Computed values

## a free-standing (110) film of 8 cation layers cut from polar orthorhombic (Pca21) HfO2, polar axis c, with 1 × (3 O replaced by 2 N) on each face per 36 Å² cell
HSE06 on r2SCAN+rVV10 geometries results
remark: not checked against measurements; the k-mesh can miss a band edge
ionisation potential averaged over the two faces: 5.89 eV
EA (average of both surfaces): 1.35 eV
theoretical band gap Eg (counting any surface states): 4.54 eV